Calculated properties

Mn8Zr3Hf in P3m1 / PET-OMat-S (machine-learned potential) / shear modulus (VRH average) 34.28 GPa / Hill Young's modulus EH 95.24 GPa / highest Γ-point phonon frequency of the simulation cell 292.6 cm-1 / mixing enthalpy with respect to P63/mmc ZrMn2 and P63/mmc HfMn2 0.814 meV per atom / polycrystalline Poisson's ratio ν (Hill average) 0.389 / longitudinal wave speed cL in a polycrystal 4.672 km/s
ZnMgSr4N4(100) slab in Cmmm, slab thickness = 10.8 Å / LDA / conduction band minimum below the vacuum level 2.5 eV
MnS in R-3m, Cd dopant on a Mn site, substitution level 1/14 / PBE / cell parameter a 3.662 Å / lattice parameter c 8.894 Å / average distance from the impurity site to the 6 nearest atoms 2.675 Å / relative change in volume per atom 2.026 %
ZrHfS4 in C2/m / optB88-vdW / calculated band-gap energy 0.8 eV
AlGaN2 in P3m1, Si dopant on an Al site (site 3 of 3), dopant: Si, 16.7% / r2SCAN+D3(BJ) / calculated energy gap between occupied and unoccupied states 0.000 eV
1T-SnSe2 in P-3m1, Fe substituting for Sn, under -1% of biaxial strain in the (0001) plane, 1 in 9 / rev-vdW-DF2 (remark: doubtful: the moment doesn't fit the electron count, so bands are partly filled on this k-mesh) / total magnetization of the cell 1 μB / maximum atom-resolved spin moment 0.985 μB
In2Al3As5 in R3m, (11-20) surface, 6.2 Å film / MACE-MPA-0 (machine-learned potential) / surface energy per unit area 0.5 J/m^2
Al2NP(11-20) slab in R-3m, slab thickness = 7.8 Å / LDA / electron work function 4.8 eV
Pb2SeTe(110) slab in Pmc21, slab thickness = 12.7 Å / PBEsol / ionisation energy 4.5 eV
NiPdV(110) slab in Imm2, slab thickness = 6.5 Å / PBE / mean nearest-neighbour distance 2.495 Å / extent of the slab's atomic coordinates along the surface normal 4.357 Å / minimum atomic pair distance r_min 2.440 Å
Sn2LaKO6 in Amm2 / SevenNet-l3i5 (machine-learned potential) / volume per atom 14 Å^3/atom
SnGe9 in Cm, Si dopant on a Ge site (site 5 of 9), substitution level 1/27 / PBEsol / cell parameter a 7.052 Å / unit cell dimension b 4.073 Å / lattice parameter c 16.81 Å / average distance from the impurity site to the 4 nearest atoms 2.433 Å / relative change in volume per atom -0.470 %